First-principles data

Q: What does HISS give for a Ga dangling bond (backed by three As) near the interface of HfO2 on GaAs(110) (1.0 Å into the GaAs from interface 2, the lower (110) face of GaAs against HfO2, total charge +1, reaction: Ga-H + H on an anion → bare Ga + H2) (remark: one path at one site in one model; not checked against measurements)?
A: The saddle-point energy referenced to the lone neutral dangling bond, a free H<sub>2</sub> molecule and a hole at the GaAs VBM is -0.62 eV and the FS energy vs. bare neutral DB, H<sub>2</sub>(g) and a hole at the GaAs VB edge is -1.17 eV.

Task: estimate the non-spin-polarized r2SCAN+rVV10//rev-vdW-DF2 result for *NHNH → *NHN + *H over Rh(111) (remark: the same calculation in rev-vdW-DF2 missed its lab check; these minima needn't be the lowest).
Answer: E<sub>a</sub>,fwd (from the adjacent pre-TS minimum) 0.892 eV and reverse barrier height measured from the first local minimum past the saddle point 0.992 eV

Task: estimate the HSE06 result for La_Zr in TiN(111)/o-Hf<sub>0.5</sub>Zr<sub>0.5</sub>O<sub>2</sub>/TiN(111) (O excess of 5.6 nm⁻²) (2.9 Å from the outer electrode plane, interface 2, nearest neighbours 6 O, 6.3×10¹³ per cm²) (remark: one site in one model; run without spin; a hybrid's energy for a metal is a doubtful reference; not checked against measurements).
Answer: defect formation energy at the Fermi energy of the electrode relative to double-hcp lanthanum and hcp zirconium -0.51 eV

Q: What does r²SCAN give for In on Ti's site next to a vacancy of Ti in alpha-Ti (space group P63/mmc) (in the lowest form on its migration path) (remark: a rival form or path lies close; the same calculation in PBEsol missed its lab check)?
A: The lowest principal value of the force dipole tensor (positive when it dilates the crystal) is -2.8 eV, the P<sub>2</sub>, elastic dipole tensor eigenvalue with P<sub>1</sub> ≤ P<sub>2</sub> ≤ P<sub>3</sub> (positive for expansion) is -1.1 eV and the largest principal value of the elastic dipole tensor (positive for lattice expansion) is -0.3 eV.